* the reaction MoO2(NH2)Cl* → MoO2(NH)Cl* + H* on Mo/N-terminated β-Mo2N(001): harmonic transition-state theory on r2SCAN+rVV10//rev-vdW-DF2 (remark: the same calculation in rev-vdW-DF2 missed its lab check on barriers) 200 °C forward rate constant, log10(k/s⁻¹) -2.4, 300 °C forward rate constant, log10(k/s⁻¹) 0.4, 400 °C forward rate constant, log10(k/s⁻¹) 2.3
* parallel-aligned MoSe₂ bilayer undergoing in-plane interlayer translation from AbA BcB to AbA CaC registry, εxx = εyy = -1%, atomic planes listed from the bottom, A/B/C for anions and a/b/c for cations: r2SCAN+rVV10 (remark: not checked against measurements) line energy of a shear domain wall in the Frenkel-Kontorova model 0.876 eV/nm, line energy of a tensile domain wall in the Frenkel-Kontorova model 1.409 eV/nm, domain wall (DW) width (tensile type, Frenkel-Kontorova estimate) 6.84 nm
* CHNH_ads → CNH_ads + H_ads on aluminum-terminated Al₃Ta(110): r2SCAN+rVV10//rev-vdW-DF2 (remark: the same calculation in rev-vdW-DF2 missed its lab check) activation barrier relative to the adsorbed reactant 1.58 eV
* clean (001) surface of monoclinic WO₃, ordered monolayer of the thiol C10H5F17S (R-SH → RS* + H*, R = 1H,1H,2H,2H-perfluorodecyl, H* on a surface anion), 3.69 molecules per square nanometre, with 2 in the computational cell: rev-vdW-DF2 (remark: not checked against measurements; protons moved, so the layer isn't quite the equation's product) grafting energy per molecule from the vapour onto the ungrafted surface (favourable when negative) -1.62 eV, monolayer formation energy per unit area from the uncoated surface and the gas (negative if favourable) -6.0 eV/nm²
* amorphous ternary oxide containing gallium and zinc in a mole ratio of 2 to 1, O atom (neighbours Ga at 1.85 Å (which has 4 O), Ga at 1.87 Å (4 O), Ga at 1.88 Å (3 O); 3.3 Å from the defect) at an O vacancy holding one H (charge 0; as H on metal; the missing O was bonded to 3 Ga; nearest metals Ga at 1.7 Å, Ga at 1.7 Å, Ga at 2.0 Å, Ga at 3.3 Å and Zn at 3.4 Å): LAK on r2SCAN geometries (remark: a learned potential made the glass; this form is never the stable one in HSE06) s contribution to the local spin moment in the PAW sphere 0.005 electrons, p-orbital spin population in the atom's PAW sphere 0.028 electrons
* gas-phase EI fragmentation pathway SbOBr₃ + e⁻ → SbOBr₂ + Br⁺ + 2e⁻: CCSD(T)//ωB97X-D3(BJ) (remark: not checked against measurements) Eth (thermochemical, 0 K) 14.01 eV
* product complex of the gas-phase ligand exchange Ti(N(CH3)2)4 + AlH(CH3)2 → TiH(N(CH3)2)3 + Al(N(CH3)2)(CH3)2, singlet spin state: ωB97M-V//ωB97X-D3(BJ) (remark: not checked against measurements) relative enthalpy ΔH at 298 K (isolated reactants taken as zero) -147.6 kJ mol⁻¹
* free-electron attachment to gas-phase Ti(NH₂) producing the atomic titanium anion and neutral NH₂: CCSD(T)//ωB97X-D3(BJ) (remark: not checked against measurements) Eth (thermochemical, 0 K) 3.35 eV
* Ag (metallic silver) (space group Fm-3m), freestanding 1.85 nm thick membrane with (100) surface orientation, made, 9-layer slab at 300 K, current in the [011] direction: PBEsol on rescaled r2SCAN geometries (remark: not checked against measurements) ballistic conductance per unit width at E − EF = -0.2 eV 20.7 G₀/nm, ballistic conductance per unit width at E − EF = -0.1 eV 20.6 G₀/nm, ballistic conductance per unit width at E − EF = +0.1 eV 21.6 G₀/nm, ballistic conductance per unit width at E − EF = +0.2 eV 22.3 G₀/nm
* [TeF₆(OH)]− in water, heptacoordinate PBP geometry, S = 0: B3LYP-D4/C-PCM with no outer waters shortest tellurium–fluorine bond length 1.914 Å, length of the longest tellurium–fluorine bond 1.992 Å, r(Te-OH) 1.927 Å
* bare Cu(111), H2 adsorbed on a full inhibitor layer of acetic acid (bound by AcOH → C2H3O2* + ½ H2; 6.7 per nm²), 1.48 nm² cell, gas at 10 Pa: transition-state theory on r2SCAN+rVV10 (remark: this method missed its lab check on layers' densities and losses) log10(θ) at adsorption-desorption equilibrium for the intact molecule, 250 °C, reactions ignored -9.5
* amorphous InGaZnO4 of low density (5.53 g/cm³), O atom (of a hydroxyl; neighbours Ga at 1.94 Å (which has 4 O), Zn at 1.98 Å (4 O); H at 1.000 Å; 1.0 Å from the defect) at interstitial H (charge -1; as a hydroxyl; nearest metals Ga at 2.3 Å, Zn at 2.4 Å, Zn at 2.7 Å, Ga at 2.8 Å and In at 2.9 Å): LAK on r2SCAN geometries (remark: such values missed their lab check; a learned potential made the glass; metals trap two of the electrons, and in HSE06 such forms are almost never as stable as charge +1) ¹⁷O quadrupole coupling constant (C_Q) 6.33 MHz, ηQ 0.30
* elementary step HCOOH* → HCOO* + H* on O-covered Mo(110) with 6.2 preadsorbed O atoms per nm², 1.12 nm² surface supercell: harmonic transition-state theory on optB88-vdW//rev-vdW-DF2 (remark: the same calculation in rev-vdW-DF2 missed its lab check on clean surfaces' barriers; the barrier may be too high, as the path starts above the reactants' lowest state) log10 of the reverse rate constant in s⁻¹ at 300 °C, per site at unit coverages -0.1
* isolated neutral Li–F atom pair, zero of energy at infinitely separated atoms, lowest electronic state obtained: scalar-relativistic CCSD(T) (remark: not checked against measurements; less sure, as one determinant describes the pair poorly) V(r = 0.1 Å) 2223.4 eV, V(r = 0.125 Å) 1583.4 eV, V(r = 0.15 Å) 1173.1 eV
* dissociation of ZrOCl₂ into ZrOCl and Cl in the gas phase: CCSD(T)//ωB97X-D3(BJ) (remark: not checked against measurements) 0 K bond dissociation energy 5.07 eV
* AlSb (aluminium antimonide) (space group F-43m), 90° Lomer dislocation, Burgers vector 1/2⟨110⟩, line along ⟨110⟩, glide plane (001), core structure: 5/7 ring, dipole array with cores 22 Å apart: DFT (r2SCAN) (remark: not checked against measurements; the crystal between the cell's cores is strongly sheared) lower end of the bond-angle range at the Sb core 92 deg, maximum bond angle at the Sb core 126 deg, minimum Voronoi atomic volume deviation from the bulk value in the Sb dislocation core -9.9 %, max[(V_Voronoi − V_bulk)/V_bulk] over atoms at the Sb core 17.9 %